Simulation summary

## NbNiSi (P4/nmm), (100) surface, 7.1 Å film
MACE-MPA-0 (machine-learned potential) results
surface energy γ: 2.54 J m⁻²

## Ti2NbPd8 (C2/m), (100) surface, 13.2 Å film
DFT-LDA results
remark: doubtful: it includes the strain energy of another functional's geometry
surface energy γ: 2.37 J m⁻²

## Y3Ir(100) (Pnma), 10.7 Å thick layer
DFT (PBEsol) results
surface energy γ: 1.36 J m⁻²

## VPd2Cu (P4/mmm), (110) surface, 3.8 Å film
PBEsol+SOC results
remark: doubtful: it includes the strain energy of another functional's geometry
surface energy γ: 2.15 J m⁻²